Calculated properties

Formula  System  Functional  Remark  Result
gaseous SnH2(OMe)2  name: dihydridodimethoxotin  ωB97X-D3(BJ)  -  Hirshfeld charge on Sn 0.62 e; Hirshfeld charge of each terminal hydrogen attached directly to the central tin -0.07 e; Hirshfeld q(OMe) per ligand -0.24 e
InGaZnO$_4$ quenched into the amorphous state at 3 K ps⁻¹  96 O atoms, no defects, quench #3  r2SCAN meta-GGA  not checked against measurements; a learned potential made the glass  average initial-state O 1s binding energy shift of the 6 atoms bonded to 2 In and 2 Zn, relative to the average over all O atoms -0.17 eV; average initial-state O 1s binding energy shift of the 4 atoms bonded to 3 In and 1 Ga, relative to the average over all O atoms 0.21 eV; average initial-state O 1s binding energy shift of the 3 atoms bonded to 3 In and 1 Zn, relative to the average over all O atoms -0.17 eV; average initial-state O 1s binding energy shift of the 8 atoms bonded to 1 In and 2 Ga, relative to the average over all O atoms 0.06 eV; initial-state O 1s core-level shift (CLS) averaged over the 5 sites bonded to 1 In, 2 Ga and 1 Zn and referenced to the mean binding energy of all O sites 0.22 eV; initial-state O 1s core-level shift (CLS) averaged over the 16 sites bonded to 1 In, 1 Ga and 1 Zn and referenced to the mean binding energy of all O sites -0.18 eV
Si$_3$N$_4$  nitrogen recoil atom, 182-atom β-Si$_3$N$_4$ supercell at 0 K, primary knock-on atom not on a threefold axis, with 3 Si nearest neighbours, launched along [-0.5 1 -0.5 -0.02], 62° from head-on with one of them, on a line missing the N atom 4.8 Å ahead by 0.0 Å  r2SCAN molecular dynamics  -  max. KE of any other atom (E$_{PKA}$ = 11.9 eV) 0.9 eV; max. KE of any other atom (E$_{PKA}$ = 14.3 eV) 1.1 eV; max. KE of any other atom (E$_{PKA}$ = 17.2 eV) 1.5 eV; max. KE of any other atom (E$_{PKA}$ = 20.6 eV) 2.9 eV; max. KE of any other atom (E$_{PKA}$ = 24.8 eV) 5.7 eV; max. KE of any other atom (E$_{PKA}$ = 27.1 eV) 7.2 eV
bare W(110)  bis(ethylbenzene)molybdenum adsorbed on a full inhibitor layer of butanal (bound by butanal → C4H7O* + ½ H2; 4.0 per nm²), less one molecule per cell,, 1.48 nm² cell  r2SCAN+rVV10  not checked against measurements  molecular adsorption energy (negative if bound) -1.12 eV
hafnon (HfSiO$_4$)  $\mathrm{V_{O}}$-$\mathrm{H_{i}}$, lowest-energy configuration for each charge state  DD-r2SCAN  a doubtful electronic state; not checked against measurements  E(-2/-3) - E$_{VBM}$ 7.46 eV; pressure coefficient of ε(-2/-3) − E$_V$ 18 meV/GPa; pressure coefficient of E$_C$ − ε(-2/-3) 6 meV/GPa
Ta_Hf in free-standing monolayer 1T-HfS$_2$  -  HSE06 hybrid DFT  such values missed their lab check  E(+1/0) - E$_{VBM}$ 1.49 eV; E$_{CBM}$ - E(+1/0) 0.69 eV; absolute (+1/0) transition level (vacuum level = 0) -5.57 eV; E(0/-1) - E$_{VBM}$ 2.05 eV; E$_{CBM}$ - E(0/-1) 0.13 eV; absolute (0/-1) transition level (vacuum level = 0) -5.01 eV
the gas-phase dissociative ionization e⁻ + ZnCl(OEt) → ZnCl⁺ + OEt + 2 e⁻  -  B2GP-PLYP-D3(BJ)//ωB97X-D3(BJ)  not checked against measurements; a structure keeps a stray imaginary mode  0 K thermochemical threshold energy 12.44 eV
H_i in a supercell of m-HfO$_2$(010) between TiN(001) electrode slabs with an added 7.5 O per nm²  distance to the outermost electrode plane 2.1 Å, interface 1, sheet density 9.4×10¹³ cm⁻²  r2SCAN meta-GGA  one site in one model  change in the electrode's Bader electron count caused by the defect 0.42; minimum bond length at the H atom (H–O bond) 0.990 Å; atoms-in-molecules (AIM) net charge on the hydrogen atom 0.64 e